With r²SCAN+rVV10, we obtain for NaB(OH)$_{4}$ (P2$_{1}$/c) a B quadrupolar coupling constant C$_{Q}$ (absolute value) of 0.194 MHz and a highest B NQR frequency of 0.108 MHz.

Calculations on ordered Cs$_{0.5}$Rb$_{0.5}$Au (Amm2) with DFT-r2SCAN yield a Rb quadrupolar coupling constant C$_{Q}$ (absolute value) of 7.66 MHz and a highest Rb NQR frequency of 3.83 MHz.

With r²SCAN+U, we obtain for CuMgPt$_{2}$O$_{6}$ (Cmmm) a Mg quadrupolar coupling constant C$_{Q}$ (absolute value) of 11.0 MHz and a highest Mg NQR frequency of 3.25 MHz.

Calculations on CoTaTe$_{2}$ (P2$_{1}$/c) with r²SCAN+rVV10 yield a Ta quadrupolar coupling constant C$_{Q}$ (absolute value) of 1811 MHz and a highest Ta NQR frequency of 373 MHz.